Calculated properties

compound, case, theory, remark, segregation energy from a substitutional site in bulk CoSi (negative if bound) [eV]
Al substituting for Co at the coincidence interface of B20 CoSi(001) with O-terminated α-quartz SiO2(0001), "substituting for Co on the interface plane, one solute atom per 1.54 nm², matched at 8:7 surface cells, rotated by 0°, SiO2 strained by 2.9% and 1.8%", r2SCAN meta-GGA, "not checked against measurements; an idealized interface, with no sites tried inside the SiO2; the partner has distorted; the host has moments that may be an artifact; the interface was relaxed in a higher electronic state; the solute relaxes over 1 Å off that site", -2.23